Simulation summary

At the GAM level, a Fe-for-Co substitution (Fe_Co) in Al1 Co2 U2 in No. 127 (on 1 of 12 sublattice sites) shows a near-Fermi-level density of states (DOS, window half-width ≈ 0.4 eV) of 2.446 states/eV per atom. At the DFT (PBEsol) level, the (11-20) surface of MgSnCoF6 in P312 (8.0 Å film) shows a surface energy γ of 0.40 J/m^2.